Calculated properties

HSE12s run on Zn3LaCa2 (space group No. 123) finished: density of states within about 0.2 eV of the Fermi energy = 0.686 states/eV per atom
LDA run on (101)-oriented Al2BaGe2 surface (space group No. 139), t_film = 12.1 Å finished: density of states within about 0.2 eV of the Fermi energy = 0.269 states/eV per atom
SOGGA run on (100)-oriented TiWO4 surface (space group No. 18), t_film = 11.6 Å finished: density of states within about 0.2 eV of the Fermi energy = 0.397 states/eV per atom
LDA run on HfSeTe (space group No. 12), two-dimensional structure, N = 2 layers finished: density of states within about 0.2 eV of the Fermi energy = 0.146 states/eV per atom
HSE06 run on Zn3YCa2, slab cut parallel to the (110) plane, ~8 Å thick finished: density of states within about 0.2 eV of the Fermi energy = 0.787 states/eV per atom
r2SCAN run on CaYTeSe (space group R3m), (11-20) surface, 8.4 Å film finished: density of states within about 0.2 eV of the Fermi energy = 0.592 states/eV per atom
PBEsol run on (010)-oriented CuHf2Ge2 surface (space group No. 12), t_film = 7.6 Å finished: density of states within about 0.2 eV of the Fermi energy = 0.735 states/eV per atom
r2SCAN-L run on IrCaP (space group No. 109) finished: density of states within about 0.2 eV of the Fermi energy = 0.417 states/eV per atom
LDA run on (11-20)-oriented SnAuNiSb surface (space group No. 156), t_film = 8.2 Å finished: density of states within about 0.2 eV of the Fermi energy = 0.632 states/eV per atom
r2SCAN run on (11-20)-oriented ZnAuHf4N2 surface (space group No. 187), t_film = 8.0 Å finished: density of states within about 0.2 eV of the Fermi energy = 0.511 states/eV per atom
vdW-DF-cx run on (10-10)-oriented CoIrTa surface (space group No. 194), t_film = 7.3 Å finished: density of states within about 0.2 eV of the Fermi energy = 0.680 states/eV per atom
PBEsol run on RuMo2V3 (space group No. 123) finished: density of states within about 0.2 eV of the Fermi energy = 0.699 states/eV per atom, G_Hill = 91.08 GPa, Young's modulus E in the Hill approximation = 244.1 GPa, elastic stiffness constant C11 = 439.3 GPa, elastic stiffness constant C12 = 167.7 GPa, elastic stiffness constant C13 = 158.9 GPa
v2-sregTM run on (100)-oriented GaPd2BaSb surface (space group No. 129), t_film = 9.3 Å finished: density of states within about 0.2 eV of the Fermi energy = 0.611 states/eV per atom
SOGGA run on ScHf2NiCu2Al3 (space group Amm2), (010) surface, 22.3 Å film finished: density of states within about 0.2 eV of the Fermi energy = 0.705 states/eV per atom
r2SCAN run on MgZrAg (space group P4/nmm), (101) surface, 12.6 Å film finished: density of states within about 0.2 eV of the Fermi energy = 0.547 states/eV per atom
HISS run on (001)-oriented NiHf3Ge2 surface (space group No. 62), t_film = 10.2 Å finished: density of states within about 0.2 eV of the Fermi energy = 0.392 states/eV per atom